Formula, Symmetry, System, Method, Remark, Result
dissociation of adsorbed SiH2Cl2 into adsorbed SiH2Cl and Cl on the Si-terminated (111) surface of C54-phase TiSi2 with 8.8 preadsorbed Si atoms per nm², -, in-plane cell area 1.36 nm², harmonic transition-state theory on optB88-vdW//rev-vdW-DF2, the same calculation in rev-vdW-DF2 missed its lab check on clean surfaces' barriers, "log10 of the forward rate constant in s⁻¹ at 200 °C 2.7; log10 of the forward rate constant in s⁻¹ at 300 °C 4.3; log10 of the forward rate constant in s⁻¹ at 400 °C 5.5; common logarithm of the rate constant of the back reaction in s⁻¹ per site, at 300 °C and unit coverages 1.3; log10 γ at 300 °C, γ = reaction probability per gas-surface collision -7.7"
"(010)-oriented 180° domain boundary in polar orthorhombic HfO2, space group Pca2_1", -, "with the tetragonal pattern reversed and the polar layers in register, which is locally Pbca, strained across the polar axis by +3% along a and 0% along b", r²SCAN, not checked against measurements, "domain wall formation energy (DWE) 28.2 mJ/m²; DW motion barrier for a uniform one-step displacement of the whole wall, O confined to its cation tetrahedron 710.5 mJ/m²; cross-wall polarization change (O staying in its cation tetrahedron) 87.3 μC/cm²"
InGaZnO4, P2/m, "Al on Zn's site next to a vacancy of In, Ga and Zn ordered in rows, charge -1, spin 1/2, on the In site with 6 O at a mean 2.19 Å, about Cs symmetry, nucleus: Ga with 5 O at 1.85 to 2.16 Å, 4.63 Å from the atom with the most spin, mean of 2 alike", DD-PBE0 on HSE06 geometries, -, CQ(⁶⁹Ga) -16.5 MHz; ∫(ρ↑ − ρ↓) dV over the atom's Voronoi cell 0.000 electrons
Ta in place of one Al atom 4.0 Å below the Al-terminated Al3Ti(110) surface, -, -, BEEF-vdW on rescaled rev-vdW-DF2 geometries, the same calculation in rev-vdW-DF2 missed its lab check on pure metals, substitution energy of Ta for Al relative to bulk Ta and bulk Al 0.63 eV
the reaction CH2CH(O)CHCH* + O* → CH2CH(O)CHC* + OH* on Ir(111), -, -, rev-vdW-DF2, this method missed its lab check, Ea relative to separately adsorbed reactants 1.19 eV
perovskite SrTiO3, -, "(001) film at +0.5% biaxial strain, space group Ima2, pseudocubic axes a ≤ b, single domain at 0 K and fixed strain", r2SCAN+rVV10 with PBEsol's Born charges and ε∞, "this method missed its lab check; a very soft mode makes the permittivity uncertain normal to the film; the cell is polar, so this may be a frozen ferroelectric's response; its symmetry isn't settled; omits the quantum motion that keeps real SrTiO3 non-polar", orientationally averaged static dielectric constant 341; out-of-plane ε(0) 468; a-axis static dielectric constant 277; static relative permittivity along the b axis 277; static dielectric tensor component εcc 468
β-Si3N4, P63/m, "interstitial C, charge 0, Cs symmetry", r²SCAN, -, length of the defect's C-N bond 1.405 angstrom; total spin magnetic moment 2 μB
"H/Si(100)-(2×1) (1 ML, one H per dimer atom)", -, "Cl atom (bonded to Si of the surface) of reacted SnCl4 (split into Cl3Sn (on Si) and Cl (on Si)), adsorption density 0.85 nm⁻²", HSE06 ΔSCF on r2SCAN+rVV10 geometries, "its lab check passed, but had no case like this; other products may be lower", binding energy Eb of the chlorine 2p3/2 level with respect to the vacuum level of the surface without adsorbates (calibrated to one measured line) 203.77 eV